First-principles data

- orthorhombic YF3 [Pnma], Ca on Y's site: DFT (r2SCAN) Bader charge of the Ca atom (defect charge -1) 1.71 e